DFT results

Within r2SCAN meta-GGA, Ta₃Ru₅ (Pbam, #55) is found to have an ε2^inter(3 eV) of 33 and an ε2^inter(5 eV) of 18.
Within r2SCAN meta-GGA, Mg₃Ir₄Al (P4/mmm, #123) is found to have an Ir 5d orbital occupancy per atom of 8.4, an iridium 5d band centre (filled states only, Fermi level at zero) of -2.24 eV, an Al 3p orbital occupancy per atom of 2.3 and an aluminum 3p band centre (filled states only, Fermi level at zero) of -4.26 eV.
Within r2SCAN meta-GGA, SrAu6Ge4 (I-42m) is found to have a resistivity–mean free path product along the worst axis of 24.1 ×10⁻¹⁶ Ω m².
NaMnBr₃ (R3̄, #148) was studied in r2SCAN+U+rVV10, where its conduction-band effective mass parallel to the ab plane equals 4.7 m_e.
Within r2SCAN meta-GGA, ScAuSn (P63mc) is found to have a dNN(Au–Sn) of 2.75 Å and a dNN(Sc–Au) of 2.86 Å.
Within r2SCAN meta-GGA, V₄Al₅ (C2/m, #12) is found to have a resistivity–mean free path product along the worst axis of 82.3 ×10⁻¹⁶ Ω m².
Within r2SCAN+rVV10, C₉H₂₄CoNP₂S (P1̄, #2) is found to have a hole effective mass along the b axis of 21 m_e.
Y₂BiSe (R3̄m, #166) was studied in r2SCAN+rVV10, where its elastic tensor component C11 equals 123 GPa, its elastic tensor component C12 equals 34.3 GPa, its elastic tensor component C13 equals 54.3 GPa, its elastic tensor component C33 equals 110 GPa, its elastic tensor component C44 equals 61.6 GPa and its elastic tensor component C14 equals 22.4 GPa.
Within r2SCAN meta-GGA, Mg₂Ni₂RhZn₅ (P4/mbm, #127) is found to have a spectral width of the hyperbolic regime of 0.00 eV and a mean interband ε″ (800–2500 nm) of 29.
CaAlAs (Cmcm) was studied in r2SCAN meta-GGA, where its magnitude of e²qQ/h at the Al site equals 12.1 MHz, its highest nuclear quadrupole resonance frequency of aluminum equals 3.28 MHz, its Vzz(As) equals -7.09 ×10²¹ V/m², its EFG asymmetry (As) equals 0.17, its magnitude of e²qQ/h at the As site equals 53.3 MHz and its highest nuclear quadrupole resonance frequency of arsenic equals 26.8 MHz.
Cs6MgBr8 (Fm-3m) was studied in HSE06 hybrid DFT, where its calculated minimum direct band gap equals 4.98 eV, its calculated electronic band gap Eg with SOC included equals 4.76 eV and its calculated Eg^dir (with SOC) equals 4.81 eV.
Within r2SCAN meta-GGA, Mg₂RhSn₂ (C2/m, #12) is found to have a resistivity–mean free path product along the worst axis of 28.5 ×10⁻¹⁶ Ω m².
Within r2SCAN meta-GGA, Ca₂Ag₃Au (Cm, #8) is found to have a L* value of 88, an a* (CIELAB colour) of -3, a CIE b* of 5 and a colour coordinate C* (CIELAB) of 6.
Within r2SCAN meta-GGA, BaSr2RhIn (P4/mmm) is found to have an elastic tensor component C11 of 64.1 GPa, an elastic tensor component C12 of 9.1 GPa, an elastic tensor component C13 of 12.2 GPa, an elastic tensor component C33 of 80.3 GPa, an elastic tensor component C44 of 10.6 GPa and an elastic tensor component C66 of 11.2 GPa.
Within r2SCAN meta-GGA, Sc2TiInN (P4/mmm) is found to have an elastic tensor component C11 of 226 GPa, an elastic tensor component C12 of 44.7 GPa, an elastic tensor component C13 of 76.4 GPa, an elastic tensor component C33 of 260 GPa, an elastic tensor component C44 of 87.0 GPa and an elastic tensor component C66 of 80.2 GPa.
Ca₅Al₂Bi (I4/mcm, #140) was studied in r2SCAN meta-GGA, where its nearest-neighbour Al–Al distance equals 2.63 Å, its dNN(Ca–Al) equals 3.18 Å and its dNN(Ca–Bi) equals 3.45 Å.